Simulation summary

| Crystal | Space group | System | Method | Result |
|---|---|---|---|---|
| BeZn$_2$S$_2$Te | Imm2 | (010) face, 7.8 Å thick film | PBEsol | calculated smallest direct gap 1.659 eV |
| TaIrO4 | Pmn21 | La substituting for Ta, 1 in 4 | vdW-DF-cx | density of states within about 0.4 eV of the Fermi level 0.269 states/eV per atom |